InAlP<sub>2</sub> (P-4m2) containing 1.4×10²¹ Si atoms/cm³ in place of 12.5% of the In atoms, periodically doped ordered alloy, neutral impurities, r2SCAN cell parameters from before doping, excluding SOC by TASK on r2SCAN geometries (remark: not checked against measurements; the sampled k-points may miss some valleys) -> Fermi level referenced to the CBM in the charged, jellium-compensated undoped cell with as many conduction electrons 0.306 eV
isolated Pt adatom on Cu(111) at an A step (square microfacet) by transition-state theory on r2SCAN+rVV10 (remark: this method missed its lab check on barriers; the adatom is metastable, as it's lower once it enters or rearranges the surface; the prefactor is assumed, and may be tenfold off; only a scale, as the barrier is under 3 kT) -> exchange-mediated step-descent rate per path, 250 °C 1.3e+11 s⁻¹, exchange-mediated step-descent rate per path, 400 °C 2.2e+11 s⁻¹
one Si atom on free-standing monolayer h-BN with a divacancy by r2SCAN+rVV10 (remark: r2SCAN+rVV10 missed the one such barrier measured; only between two bound sites, not for getting free; leaving the opening costs more) -> through-sheet barrier measured from the most strongly bound site 0.74 eV
baddeleyite (zirconium oxide), defect pair of a missing zirconium atom and a silicon-for-zirconium substitution, charge -4, C1 symmetry, local vibrational mode: the 3rd highest of 3, mainly a stretch of O-Si by RPBE at r2SCAN's lattice (remark: its lab check passed, but had no case like this) -> wave number within the harmonic approximation 848 cm^-1
gas-phase reaction Hf(CH3O)(MeCp)2(CH3) + SiH(NH2)3 → HfH(MeCp)2(CH3) + Si(NH2)3(OCH3), second reactant: a molecular model of a hydride on nitride; surface modeled: silicon nitride by PW6B95-D3(BJ)//ωB97X-D3(BJ) (remark: not checked against measurements) -> H(products) − H(reactants) at 298 K 34.1 kJ mol⁻¹
Pd<sub>2</sub>Si (palladium silicide) [No. 189], sodium-for-palladium substitution, lowest-energy inequivalent site by RPBE on r2SCAN geometries (remark: not checked against measurements) -> heat of solution of sodium (references: bulk Na and bulk Pd) 0.98 eV
pristine (001) facet of C54-type TiSi<sub>2</sub>, surface Ti atom (bonded to H and 8 Si, and to C of the adsorbate; level with the adsorbate-free surface's top heavy atom; one of 2 alike) beside intact adsorbed Ta(NMe2)5, adsorbed at an areal density of 0.64/nm² by PBEsol ΔSCF on r2SCAN+rVV10 geometries (remark: its lab check passed, but had no case like this; the thin slab distorts; the surface is metastable, as it has a lower form; at best metastable, as a reacted form is lower) -> Ti 2p3/2 binding energy shift relative to the substrate peak 0.44 eV
antipolar orthorhombic (Pbca) ZrO2 with Si on 3.12% of the cation sites and Sn on 3.12% of the cation sites, stress-free, one quasi-random Zr30SiSnO64 cell by HSE06 on r2SCAN+rVV10 geometries (remark: not checked against measurements) -> computed E<sub>g</sub> (counting any defect levels) 5.10 eV
amorphous Ga-Zn oxide (Ga:Zn = 5:1), Ga atom (bonded to 4 O; 3.65 Å from the defect) at an O vacancy (charge 0; the missing O was bonded to 2 Ga and 1 Zn; nearest metals Ga at 1.2 Å, Ga at 1.6 Å, Zn at 2.5 Å, Ga at 3.1 Å and Ga at 3.3 Å) by LAK on r2SCAN geometries (remark: such values missed their lab check; a learned potential made the glass) -> C_Q (e²qQ/h) of ⁷¹Ga -22.2 MHz
amorphous multicomponent oxide with In, Ga and Zn cations in a mole ratio of 4:1:1, In atom (bonded to 4 O; to 5 O without the defect; 2.02 Å from the defect) at an O vacancy (charge 0; the missing O was bonded to 4 In; nearest metals In at 1.6 Å, In at 1.9 Å, In at 2.0 Å, In at 2.7 Å and In at 3.6 Å) by LAK on r2SCAN geometries (remark: such values missed their lab check, which had only other elements; a learned potential made the glass) -> ¹¹⁵In quadrupolar coupling constant C_Q 155 MHz
hydroxylated α-Al2O3(0001), with 15.3 bridging OH per nm², band of the O-H stretch of OH bonded to two Al (2 modes per cell) at the reacting site before the step O-H* + (O)2HfCl2* → (O)3HfCl* + HCl (earlier: HfCl4 binds at O-H and loses Cl as HCl, then the grafted group loses Cl as HCl to another O-H), 1.4 nm² cell by GGA-PBEsol (remark: not checked against measurements; rough, from few k-points) -> in-plane IR intensity per cell (x + y) 44 km/mol
(0001) LaF<sub>3</sub>, ligand transfer F* + Al(CH3)3 → CH3* + AlF(CH3)2, which hands CH3 to a top La atom (originally bonded to 9 F; already with 1 CH3 in place of as many F), periodic surface cell, 1.33 nm² in area by RPBE//r2SCAN+rVV10 (remark: not checked against measurements; the ligand ends on another atom) -> reaction energy ΔE = E(separated products) − E(separated reactants) 0.96 eV, E<sub>des</sub> of the gaseous product -0.07 eV
Li/Si co-substituted wurtzite GaN with cation-site fractions of 4.17% Li and 8.33% Si, zero stress, single Ga<sub>42</sub>Si<sub>4</sub>Li<sub>2</sub>N<sub>48</sub> SQS, homogeneous polarization switching via the nonpolar h-BN-like phase by r2SCAN+rVV10 (remark: not checked against measurements) -> barrier height for polarization switching 468.3 meV per formula unit, ΔE between final and initial polarization states, E<sub>final</sub> − E<sub>initial</sub>, with dopants kept on their original sites -2.3 meV per formula unit, switched charge density along c divided by two (P<sub>s</sub>) 135.6 μC cm⁻²
RhAl [Pm-3m], Mg migration by the vacancy mechanism, on Al's site, paired with a vacancy of Al by RPBE on r2SCAN geometries (remark: not checked against measurements; activation energies built on it missed their lab check) -> activation energy for migration in three dimensions 1.95 eV, peak energy of the highest impurity–vacancy exchange step, measured from the most strongly bound impurity–vacancy pair 1.95 eV
product complex for the gas-phase protonolysis reaction WOF<sub>3</sub>I + HI → WOF<sub>2</sub>I<sub>2</sub> + HF, 2S+1 = 1 by ωB97X-D3(BJ) -> separation of the hydrogen and fluorine atoms between which the reaction forms a bond 0.94 angstrom, H–F Mayer BO (bond made in the reaction) 0.89
GaN (gallium(III) nitride), defect pair of a scandium-for-gallium substitution and a manganese-for-gallium substitution, charge -1, spin 5/2, about Cs symmetry, nucleus: Sc with 4 N at 2.02 to 2.07 Å, part of the defect, 3.2 Å from the atom with the most spin by HSE06 (remark: transition-metal guests' couplings missed their lab check) -> Fermi contact hyperfine coupling of ⁴⁵Sc 0.18 MHz, axial ⁴⁵Sc HFC parameter b (A<sub>∥</sub> = A<sub>iso</sub> + 2b) 0.47 MHz
fluorinated (001) surface of monoclinic HfO<sub>2</sub> with a bridging F coverage of 7.6 nm⁻², O atom (bonded to H and C; donating an H bond to O) of intact adsorbed HCOOH, adsorbed at an areal density of 0.95/nm² by r2SCAN ΔSCF on r2SCAN+rVV10 geometries (remark: its lab check passed, but had no case like this; one of several forms of this termination; the surface is metastable, as it has a lower form) -> O 1s binding energy (referenced to the vacuum level of the adsorbate-free surface, calibrated to one measured line) 539.33 eV, O 1s binding energy shift relative to the substrate peak 2.89 eV, O 1s XPS shift due to initial-state effects, measured from the substrate's own peak 1.26 eV, relaxation contribution to the O 1s chemical shift with respect to the substrate peak 1.63 eV
amorphous multicomponent oxide with In, Ga and Zn cations in a mole ratio of 1:3:6, Ga atom (with a share of the trapped electrons; neighbours O at 1.88, 1.90 and 1.90 Å; nearest metal Ga at 2.39 Å; 1.27 Å from the defect) at an O vacancy with one H 3.7 Å away (charge -1; as H on metal; the missing O was bonded to 1 Ga and 3 Zn; the metals nearest to the vacant site are Ga at 1.3 Å, Ga at 1.7 Å, Zn at 2.3 Å, Zn at 3.3 Å and Zn at 3.4 Å) by LAK on r2SCAN geometries (remark: such values missed their lab check; a learned potential made the glass; metals trap two of the electrons, and in HSE06 such forms are almost never as stable as charge +1) -> C_Q (e²qQ/h) of ⁷¹Ga -20.9 MHz, asymmetry parameter η of the electric field gradient tensor 0.49
BN (boron nitride), recoil event initiated on the boron sublattice, hexagonal BN structure, bonded to 3 N, 192-atom cell at 0 K, at r2SCAN+rVV10's lattice, kicked about 3° off [11-20], 33° from pointing at a bonded neighbour, on a line that passes 0.1 Å from the B atom 2.5 Å ahead, one trajectory after a recoil of 81 eV by RPBE on r2SCAN geometries (remark: not checked against measurements) -> highest potential energy of any trajectory frame, referenced to the ideal crystal 55.48 eV
cubic Y2O3 [Ia-3], Ca on Y's site next to interstitial H, charge -1, spin 1/2, on the Y site with 6 O at a mean 2.28 Å, about C1 symmetry, nucleus: O with 4 Y at 2.24 to 2.34 Å and 1 H at 2.54 Å, 2.54 Å from the atom with the most spin, mean of 2 alike by HSE06 (remark: this charge is never the stable one) -> local p-channel spin population (PAW-sphere projection) 0.034 electrons
bare Rh(111), band of the skeletal bend at CH bonded to two C and Rh (mixed with the skeletal bend at Rh bonded to two C and 9 Rh; bend of CH bonded to two C and Rh; the highest in wavenumber of 3 such; one mode per cell) at the reacting site after the step RuCp2 → Ru(C5H5)* + C5H5*, 1.0 nm² cell by rev-vdW-DF2 (remark: not checked against measurements; the product may have lower forms) -> integrated IR absorption intensity per cell, polarised along the surface normal 0.0 km/mol
adsorbed SiH<sub>2</sub>CH<sub>3</sub> on the Ni/Si-terminated (111) surface of NiSi at a cyclopentadienyl precoverage of 1.9 nm⁻², slab area 1.54 × 10⁻¹⁴ cm² per cell by rev-vdW-DF2 -> nearest-neighbour distance from adsorbate Si to surface Si 2.36 angstrom, internal C-H bond length of the adsorbate 1.10 angstrom, internal C-Si bond length of the adsorbate 1.89 angstrom, internal Si-H bond length of the adsorbate 1.50 angstrom
TiN(111) surface with every next-layer N site occupied by NH, reaction N-H* + AlCl3 → N-AlCl2* + HCl (first ligand exchange), slab model with a 0.93 nm² lateral cell by rev-vdW-DF2//r2SCAN+rVV10 (remark: r2SCAN+rVV10 missed its lab check on barriers) -> activation barrier relative to the adsorbed state 0.86 eV, energy of the transition state above the separated reactants -0.98 eV, backward barrier from the adsorbed products 0.20 eV, effective energy barrier including the desorption step (largest climb from any state to any later state) 1.07 eV
amorphous In-Zn mixed oxide with a molar In-to-Zn ratio of 1:2, Zn atom (bonded to 4 O at 1.92 to 1.97 Å), pristine structure from quench run 5 by r²SCAN (remark: such values missed their lab check; a learned potential made the glass) -> electric quadrupole interaction constant C_Q(⁶⁷Zn) -13.6 MHz, asymmetry parameter η of the electric field gradient tensor 0.82